Task: estimate the PBEsol + Landauer transport result for the bcc Mo(110) / W-terminated W5Si3-type W5Si3(110) junction (layers listed bottom to top, 18:4 commensurate supercell, up to 2.3% strain, close-packed directions misaligned by 7° between successive crystals) (remark: the same calculation in r2SCAN missed its lab check on sharp joins of pure metals; an idealized interface; may not be converged).
Answer: specific resistance 2.60 fΩ m², mean electron reflection probability (incident from the lower Mo) 78.9 %, mean electron reflection probability (incident from the upper W5Si3) 50.3 % and Landauer conductance per area 0.2481 ×10¹⁵ S/m²